Computed values

We ran PET-MAD-S 1.6 (machine-learned potential) on VWO5 (space group I4mm, #107) and found that its mean atomic volume is 16.5 Å³/atom.
We ran r2SCAN on In4Sb3P (space group P-43m, #215) (uniaxial strain ε = +1.5% along [110]) and found that its mean atomic volume is 32.9 Å³/atom.